Task: estimate the r²SCAN-L result for HfZr7S4 (Cmc21, #36) (two solute atoms far from each other) (remark: doubtful: it includes the strain energy of another functional's geometry).
Answer: pair interaction energy (negative = attractive) -0.002 eV

Q: What does r²SCAN+D3(BJ) give for a sheet of HfSe3 (P21/m, #11) (thickness of 3 layers)?
A: The valence band maximum below the vacuum level is 5.56 eV.